Computed values

compound	space group	case	functional	lowest ω_opt(Γ) (< 0 if imaginary) [cm⁻¹]
Cs2TiSe3	Cmcm	-1% equibiaxial strain in (010)	DFT (PBEsol)	28.96
BaSr3O4	Pm-3m	-2% biaxial strain in the (001) plane	DFT (PBEsol)	-54.31
BaAuZnIn	R3m	-	PET-OMAD-S (machine-learned potential)	59.55
Ru5Ni	P4/mmm	-	DFT (PBEsol)	109.8